{"formula": "gaseous Al(iPr)", "case": "name: isopropylaluminium", "xc": "ωB97X-D3(BJ)", "centre-to-ligand Al–C distance [Å]": 2.000}
{"formula": "the transition state of the gas-phase ligand exchange Co(CH2CHCH2)(CO)3 + AlH3 → CoH(CO)3 + AlH2(CH2CHCH2)", "case": "singlet path", "xc": "ωB97X-D3(BJ)", "Al-C distance (forming bond) [Å]": 2.43, "Al–C Mayer bond order (forming bond)": 0.31}
{"formula": "the transition state of the gas-phase ligand exchange CoCp2 + AlCl3 → CoCpCl + AlCpCl2", "case": "doublet path, step 1 of 2", "xc": "ωB97X-D3(BJ)", "remark": "spin-contaminated", "separation of the aluminum and carbon atoms between which the reaction forms a bond [Å]": 2.07, "Mayer bond order of the Al–C bond formed in the reaction": 0.71}
{"formula": "transition state of the gas-phase protolysis Al(CH3CH(CH3)O)(CH3)2 + HCl → Al(CH3CH(CH3)O)(CH3)Cl + CH4", "case": "on the singlet potential energy surface", "xc": "ωB97X-D3(BJ)", "breaking aluminum–carbon bond distance [Å]": 2.04, "bond order (Mayer) of the Al–C bond undergoing cleavage": 0.84, "breaking hydrogen–chlorine bond distance [Å]": 1.42, "bond order (Mayer) of the H–Cl bond undergoing cleavage": 0.65, "Al-Cl distance (forming bond) [Å]": 2.50, "Al–Cl Mayer bond order (forming bond)": 0.43}
{"formula": "gaseous AlEt2⁺", "case": "singlet, cation of: diethylaluminium", "xc": "ωB97X-D3(BJ)", "centre-to-ligand Al–C distance [Å]": 1.917, "bond angle ∠(C–Al–C) [degrees]": 177}
{"formula": "the gas-phase reaction Al(CH3)3 + Si(OCH3)(OSiH3)3 → Al(CH3O)(CH3)2 + Si(CH3)(OSiH3)3", "case": "second reactant: a molecular model of a methoxy group; surface modeled: silica", "xc": "ωB97X-D3(BJ)", "reacting Al-C bond length in reactant 1 [Å]": 1.96, "Mayer bond order of the reacting Al-C bond in the first reactant": 1.05, "Hirshfeld stockholder charge of the first reactant's aluminum atom [e]": 0.59, "length of the reacting Si–O bond in the second reactant [Å]": 1.62, "Mayer bond order in reactant 2 of the Si–O bond involved in the reaction": 1.24, "Hirshfeld charge of the reacting Si atom in the second reactant [e]": 0.6}
{"formula": "gaseous AlMeCl", "case": "name: chloro(methyl)aluminium", "xc": "ωB97X-D3(BJ)", "r(Al-C) [Å]": 1.962, "r(Al-Cl) [Å]": 2.119, "θ_C-Al-Cl [degrees]": 115}
{"formula": "reactant complex of the gas-phase ligand exchange IrCp(CO)2 + AlCl3 → IrCl(CO)2 + AlCpCl2", "case": "total electron spin 0", "xc": "ωB97X-D3(BJ)", "separation of the aluminum and carbon atoms between which the reaction forms a bond [Å]": 3.13, "Mayer bond order of the Al–C bond formed in the reaction": 0.09}
{"formula": "gaseous AlMe3(OMe2)", "xc": "PBE0-D3(BJ)", "r(Al-C) between the central atom and the ligand [Å]": 1.976, "r(Al-O) between the central atom and the ligand [Å]": 2.023, "partial charge on the central Al from IAO population analysis [e]": 1.09, "QTAIM charge on the central Al [e]": 2.36}
{"formula": "precursor complex in the gas-phase ligand metathesis of Rh(CH2CHCH2)3 with Al(CH3)2Cl giving Rh(CH2CHCH2)2Cl and Al(CH2CHCH2)(CH3)2", "case": "total electron spin 0", "xc": "ωB97X-D3(BJ)", "separation of the aluminum and carbon atoms between which the reaction forms a bond [Å]": 2.84, "Mayer bond order of the Al–C bond formed in the reaction": 0.03}
{"formula": "intermediate of the gas-phase ligand exchange Rh(CH2CHCHCH2)Cp + AlCl3 → Rh(CH2CHCHCH2)Cl + AlCpCl2", "case": "singlet, with both the reactant and the product bonds", "xc": "ωB97X-D3(BJ)", "separation of the aluminum and carbon atoms between which the reaction forms a bond [Å]": 2.04, "Mayer bond order of the Al–C bond formed in the reaction": 0.90}
{"formula": "the product complex of the gas-phase ligand exchange Al(CH3)2Cl + AlH3 → AlH(CH3)Cl + AlH2(CH3)", "case": "singlet", "xc": "ωB97X-D3(BJ)", "Al-C bond length (bond that breaks during the reaction) [Å]": 3.85, "MBO of the Al–C bond that breaks in the reaction": 0.00, "Al-H bond length (bond that breaks during the reaction) [Å]": 1.75, "MBO of the Al–H bond that breaks in the reaction": 0.46, "separation of the aluminum and hydrogen atoms between which the reaction forms a bond [Å]": 1.73, "Mayer bond order of the Al–H bond formed in the reaction": 0.48}
{"formula": "the reactant complex of the gas-phase ligand exchange ScCp3 + AlH3 → ScHCp2 + AlH2Cp", "case": "singlet", "xc": "ωB97X-D3(BJ)", "separation of the aluminum and carbon atoms between which the reaction forms a bond [Å]": 2.29, "Mayer bond order of the Al–C bond formed in the reaction": 0.47}
{"formula": "gaseous Al(CH2SiMe3)Cl2", "case": "name: dichloro(trimethylsilylmethyl)aluminium", "xc": "ωB97X-D3(BJ)", "centre-to-ligand Al–C distance [Å]": 1.910, "centre-to-ligand Al–Cl distance [Å]": 2.093, "smallest carbon–aluminum–chlorine angle [degrees]": 121, "∠(C–Al–Cl)_max [degrees]": 122, "bond angle ∠(Cl–Al–Cl) [degrees]": 116}
{"formula": "pre-reaction adduct for gas-phase formation of AlH(CH3)2 and Si(CH3)(OSiH3)3 from Al(CH3)3 and SiH(OSiH3)3", "case": "singlet; second reactant: a molecular model of a hydride; surface modeled: silica", "xc": "ωB97X-D3(BJ)", "Al-C bond length (bond that breaks during the reaction) [Å]": 1.97, "MBO of the Al–C bond that breaks in the reaction": 1.01, "Si-H bond length (bond that breaks during the reaction) [Å]": 1.46, "MBO of the Si–H bond that breaks in the reaction": 1.00, "separation of the aluminum and hydrogen atoms between which the reaction forms a bond [Å]": 3.51, "Mayer bond order of the Al–H bond formed in the reaction": 0.00}
{"formula": "transition state of the gas-phase ligand metathesis of Al(C2H5)3 with SiH2Cl2 yielding Al(C2H5)2Cl and SiH2ClCH2CH3", "case": "on the singlet potential energy surface", "xc": "ωB97X-D3(BJ)", "breaking aluminum–carbon bond distance [Å]": 2.16, "bond order (Mayer) of the Al–C bond undergoing cleavage": 0.47, "breaking silicon–chlorine bond distance [Å]": 2.33, "bond order (Mayer) of the Si–Cl bond undergoing cleavage": 0.64, "Al-Cl distance (forming bond) [Å]": 2.25, "Al–Cl Mayer bond order (forming bond)": 0.68}